At the r2SCAN ΔSCF on r2SCAN+rVV10 geometries level, an O atom (in C4H10O3P; bonded to P, and to Hf of the surface; one of 2 alike) of reacted BuPO3H2 (split into C4H10O3P (on Hf) and H (on O)) on hydroxylated monoclinic HfO2(-111) surface (2.3 terminal OH/nm², 2.3 bridging OH/nm²) (surface coverage 0.76 nm⁻²) (remark: its lab check passed, but had no case like this; other products may be lower) shows a core-level O 1s binding energy (from the vacuum level of the adsorbate-free surface, calibrated to one measured line) of 536.34 eV, a core-level O 1s binding-energy shift (relative to the substrate's own line) of 1.13 eV, an initial-state part of the O 1s shift (relative to the substrate's own line) of 0.12 eV and a final-state (screening) part of the O 1s shift (relative to the substrate's own line) of 1.01 eV. According to r2SCAN ΔSCF on r2SCAN+rVV10 geometries, an O atom (bonded to 3 Ru of the surface) of reacted N2O (split into N2 (on Ru) and O (on Ru)) on clean Ru(0001) (surface coverage 0.99 nm⁻²) (remark: other products may be lower) has a core-level O 1s binding energy (from the Fermi level, calibrated to one measured line) of 530.34 eV. At the HSE06 ΔSCF on r2SCAN+rVV10 geometries level, a surface O atom (bonded to Si, and to Hf of the adsorbate; 0.2 Å below the adsorbate-free surface's top heavy atom) beside the adsorbed product of the step O-H* + HfCp2Cl2 → O-Hf(C5H5)2Cl* + HCl on α-cristobalite SiO2(101) with 4.9 single silanols per nm² (coverage 0.61 per nm²) (remark: its lab check passed, but had no case like this; the product may have lower forms) shows a core-level O 1s binding energy (from the vacuum level of the adsorbate-free surface, calibrated to one measured line) of 536.65 eV and a core-level O 1s binding-energy shift (relative to the substrate's own line) of -1.30 eV. According to PBEsol ΔSCF on r2SCAN+rVV10 geometries, a surface O atom (bonded to H and Ga, and to Ta of the adsorbate; donating an H bond to O; 0.5 Å below the adsorbate-free surface's top heavy atom) beside intact adsorbed Ta(NMe2)5 on am-InGaZnO4 with a surface OH concentration of 6.9 per nm² (surface coverage 0.86 nm⁻²) (remark: its lab check passed, but had no case like this; one small patch, and a learned potential made the glass; the surface is metastable, as it has a lower form; at best metastable, as a reacted form is lower) has a core-level O 1s binding energy (from the vacuum level of the adsorbate-free surface, calibrated to one measured line) of 536.13 eV and a core-level O 1s binding-energy shift (relative to the substrate's own line) of 1.49 eV. At the r2SCAN ΔSCF level, an O atom (bonded to 3 Hf at 2.04 to 2.19 Å and 1 Ti at 2.08 Å; 2.1 Å into the amorphous HfO2 from the electrode's outer plane) in a stack of amorphous HfO2 sandwiched between Ti3AlC(001) electrodes (remark: atoms' shifts narrowly missed their lab check; one small model of the interface; the stack's own moments are left out; the oxide's binding energies are probably too high) shows a core-level O 1s binding energy (from the Fermi level, calibrated to one measured line) of 531.52 eV. According to HSE06 ΔSCF on r2SCAN+rVV10 geometries, a surface O atom (bonded to 2 Al, and to Al of the adsorbate; accepting an H bond from O; level with the adsorbate-free surface's top heavy atom) beside the adsorbed product of the step O-H* + AlMe3 → O-AlMe2* + CH4 on hydroxylated α-Al2O3(0001), with 15.3 bridging OH per nm² (coverage 0.73 per nm²) (remark: its lab check passed, but had no case like this; the product may have lower forms) has a core-level O 1s binding energy (from the vacuum level of the adsorbate-free surface, calibrated to one measured line) of 533.71 eV and a core-level O 1s binding-energy shift (relative to the substrate's own line) of -0.45 eV. According to r2SCAN ΔSCF on r2SCAN+rVV10 geometries, a surface O atom (bonded to 2 H and Zr; donating an H bond to O; level with the surface's top heavy atom; one of 3 alike) of hydroxylated monoclinic (-111) ZrO2 with surface densities of 2.3 × 10¹⁴ cm⁻² terminal OH, 2.3 × 10¹⁴ cm⁻² bridging OH and 2.3 × 10¹⁴ cm⁻² H2O (remark: its lab check passed, but had no case like this) has a core-level O 1s binding energy (from the vacuum level, calibrated to one measured line) of 537.91 eV, a core-level O 1s binding-energy shift (relative to the substrate's own line) of 3.41 eV, an initial-state part of the O 1s shift (relative to the substrate's own line) of 1.30 eV and a final-state (screening) part of the O 1s shift (relative to the substrate's own line) of 2.11 eV. At the LAK ΔSCF on r2SCAN geometries level, an O atom (bonded to 3 Ta at 1.97 to 2.75 Å and 1 Ti at 2.07 Å; 2.1 Å into the amorphous Ta2O5 from the electrode's outer plane) in a stack of amorphous Ta2O5 sandwiched between TiN(001) electrodes (remark: atoms' shifts narrowly missed their lab check; one small model of the interface; the oxide's binding energies are probably too high) shows a core-level O 1s binding energy (from the Fermi level, calibrated to one measured line) of 530.76 eV. At the r2SCAN ΔSCF on r2SCAN+rVV10 geometries level, a surface O atom (bonded to H and Si, and to Al of the adsorbate; donating an H bond to O; level with the adsorbate-free surface's top heavy atom) beside intact adsorbed AlMe3 on Si(100)-(2×1) with one OH and one H coadsorbed on each dimer in a non-alternating arrangement along the row (surface coverage 0.85 nm⁻²) (remark: its lab check passed, but had no case like this; at best metastable, as a reacted form is lower) shows a core-level O 1s binding energy (from the vacuum level of the adsorbate-free surface, calibrated to one measured line) of 537.37 eV.